rhombohedral LaRbS2 (R-3m, #166) was studied in r2SCAN+rVV10, where its absolute value of the nuclear quadrupole coupling constant of lanthanum equals 31.2 MHz, its highest NQR transition frequency for La equals 6.68 MHz, its principal EFG component V$_{zz}$ at the S site equals 0.33 ×10²¹ V/m², its EFG asymmetry parameter η at the S site equals 0.00, its absolute value of the nuclear quadrupole coupling constant of sulfur equals 0.552 MHz and its highest NQR transition frequency for S equals 0.276 MHz. Within r2SCAN+U+rVV10, (NH4)2MnCl4·2H2O (I-42m) is found to have an E(VB) − E(VB−1) in the spin channel of the valence-band maximum of 0.37 eV. Within r2SCAN meta-GGA, orthorhombic intermetallic ScNiRhCu (Pmmm) is found to have an absolute value of the nuclear quadrupole coupling constant of copper of 16.7 MHz and a highest NQR transition frequency for Cu of 9.57 MHz. Within r2SCAN meta-GGA, monoclinic indium gallium nitride InGa$_{2}$N$_{3}$ (Cc) is found to have a DOS effective mass m$_{d}$* of the conduction band of 0.12 m₀, a conduction-band effective DOS at 300 K of 1e+18 cm⁻³, an energy separation to the next conduction band of 3.13 eV, a hole mass of 1.0 m₀, a hole density-of-states effective mass of 2.1 m₀ and a valence-band effective DOS at 300 K of 7.5e+19 cm⁻³. monoclinic Rb$_{2}$Ti$_{4}$O$_{9}$ (rubidium tetratitanate) (C2/m) was studied in r2SCAN meta-GGA, where its number of electrons in occupied 4p states per Rb atom equals 6.0, its occupied Rb 4p band center relative to the valence band maximum equals -8.79 eV, its number of electrons in occupied 3d states per Ti atom equals 2.0, its occupied Ti 3d band center relative to the valence band maximum equals -2.64 eV, its number of electrons in occupied 2p states per O atom equals 4.9 and its occupied O 2p band center relative to the valence band maximum equals -1.88 eV. Within r2SCAN meta-GGA, the 193Ir Mössbauer spectrum of CaNiIr2Ga4 (R-3m) is found to have an iridium isomer shift referenced to metallic iridium of 0.25 mm/s. Within r2SCAN meta-GGA, trigonal intermetallic Sr$_{2}$PtSn$_{6}$ (P-3m1) is found to have a V/N of 26.9 A^3/atom. Within r2SCAN meta-GGA, rhombohedral lanthanum osmium oxide La$_{6}$OsO$_{12}$ (R-3) is found to have a magnitude of the spin contribution to the osmium magnetic moment in the presence of SOC of 0.85 μB and a total m$_{s}$ (with SOC) of 1.90 μB per formula unit. PbAuF4 (P-1) was studied in r2SCAN+rVV10, where its first-neighbor distance r(Au–F) equals 1.93 angstrom and its first-neighbor distance r(Pb–F) equals 2.34 angstrom. Within r2SCAN meta-GGA, BaMg2Sn2 (I4/mmm) is found to have a V/N of 29.6 A^3/atom. Within r2SCAN meta-GGA, tetragonal potassium copper fluoride K$_{3}$CuF$_{7}$ (P4/mbm) is found to have a bare plasma frequency ω$_{pl}$ of 0.34 eV, a Fermi-surface rms average of v$_{F}$ of 0.33 ×10⁵ m/s, an interconnect figure of merit ρλ of 164 ×10⁻¹⁶ Ω m², a min. plasma freq. of 0.22 eV, an ω$_{p}$,max of 0.39 eV and a product of bulk resistivity and mean free path (ρ$_{0λ}$) along the optimal axis of 140 ×10⁻¹⁶ Ω m². tetragonal intermetallic Pt$_{9}$Zn$_{2}$Ga (P4/mmm) was studied in r2SCAN meta-GGA, where its absolute value of the nuclear quadrupole coupling constant of gallium equals 0.767 MHz and its highest NQR transition frequency for Ga equals 0.384 MHz. Within r2SCAN+U, V4OF11 (P1) is found to have a formation energy of -3.12 eV/atom. Within r2SCAN meta-GGA, monoclinic Y$_{6}$ON$_{5}$ (C2/m) is found to have a formation energy of -2.21 eV/atom. monoclinic potassium yttrium actinium selenide K$_{2}$YAcSe$_{4}$ (P2/m) was studied in r2SCAN+rVV10, where its V/N equals 31.3 A^3/atom. Within r2SCAN+rVV10, rhombohedral calcium europium selenide CaEuSe$_{2}$ (R-3m) is found to have a first-neighbor distance r(Ca–Se) of 2.97 angstrom and a first-neighbor distance r(Eu–Se) of 3.03 angstrom. Ca5Sb4 (Cmce) was studied in HSE06 hybrid DFT, where its calculated direct band gap equals 0.77 eV, its calculated E$_{g}$ (with SOC) equals 0.28 eV and its calculated lowest direct energy gap with spin–orbit effects equals 0.70 eV. tetragonal intermetallic Sr$_{2}$LaY (P4mm) was studied in r2SCAN meta-GGA, where its volume-specific absorption cross-section σ$_{abs}$/V of a small sphere in H₂O (400–700 nm) equals 34 μm²/μm³ and its volume-specific absorption cross-section σ$_{abs}$/V of a small sphere in H₂O (700–1350 nm) equals 6.4 μm²/μm³. Within r2SCAN meta-GGA, MgNi2RhN (P4/mmm) is found to have a volume-specific absorption cross-section σ$_{abs}$/V of a small sphere in H₂O (400–700 nm) of 21 μm²/μm³ and a volume-specific absorption cross-section σ$_{abs}$/V of a small sphere in H₂O (700–1350 nm) of 8.1 μm²/μm³. rhombohedral La$_{8}$Sb$_{3}$PTe$_{4}$ (R-3m) was studied in r2SCAN+rVV10, where its B$_{0}$ equals 60 GPa. Within r2SCAN+rVV10, orthorhombic Ba$_{2}$TiSe$_{3}$S (Immm) is found to have an elastic constant C$_{44}$ of 20.8 GPa, an elastic constant C$_{55}$ of 19.0 GPa and an elastic constant C$_{66}$ of 35.2 GPa. cubic trimagnesium diantimonide was studied in r2SCAN+rVV10, where its ΔE$_{hull}$ equals 0.0 meV/atom, its E$_{coh}$ equals 2.70 eV/atom, its density ρ equals 3.60 g/cm3 and its SOC-corrected formation energy equals -0.492 eV/atom. In the lab, Mg3Sb2 (P-3m1) shows a density of 4.088 g/cm³ (298 K) and a formation enthalpy of -68.1 kcal/mol, or -0.591 eV/atom. Within r2SCAN+U, monoclinic K$_{2}$MnF$_{5}$ (potassium pentafluoromanganate(III)) (C2/c) is found to have a ΔE$_{hull}$ of 0.0 meV/atom and a density ρ of 2.92 g/cm3. Experiment gives K2MnF5 (phase not stated) a density of 2.985 g/cm³ (298 K). Within r2SCAN+U, monoclinic zinc manganese fluoride ZnMnF$_{4}$ (P2$_{1}$/c) is found to have an electron effective mass m* of 0.50 m₀. orthorhombic barium copper silicide BaCu$_{4}$Si$_{2}$ (Cmmm) was studied in r2SCAN meta-GGA, where its ⟨q$_{Bader}$⟩(Ba) equals 1.28 e, its ⟨q$_{Bader}$⟩(Cu) equals -0.15 e and its ⟨q$_{Bader}$⟩(Si) equals -0.35 e. Fe7Se8 (P3121) was studied in HSE06 hybrid DFT, where its calculated bandgap equals 1.10 eV. rhombohedral bismuth magnesium indium oxide BiMg$_{2}$InO$_{6}$ (R3) was studied in r2SCAN+SOC, where its spin-orbit-induced spin splitting in the valence band equals 9 meV and its conduction-band spin splitting equals 0.00 meV. ScMgPt2 (P4/mmm) was studied in r2SCAN meta-GGA, where its D(E$_{F}$) equals 0.32 per eV per atom. tetragonal Cs$_{2}$GeI$_{2}$Br$_{2}$ (I4/mmm) was studied in HSE06 hybrid DFT, where its calculated bandgap equals 1.31 eV. Within r2SCAN meta-GGA, monoclinic intermetallic In$_{2}$GaSn$_{3}$ (C2/m) is found to have a formation energy of 0.11 eV/atom. tetragonal intermetallic Cu$_{4}$Au$_{5}$ (I4/mmm) was studied in r2SCAN meta-GGA (remark: metallic, and in good metals electrons carry most of the heat), where its Pugh's ratio B/G equals 5.47, its longitudinal elastic wave velocity (v$_{l}$) equals 3.57 km/s, its transverse sound velocity equals 1.37 km/s, its average sound velocity equals 1.55 km/s, its Debye temperature (Θ$_{D}$) equals 187 K and its κ$_{L}$,min equals 0.58 W/mK. Sr3Co4Ge4 (I-43m) was studied in r2SCAN meta-GGA, where its V/N equals 19.1 A^3/atom.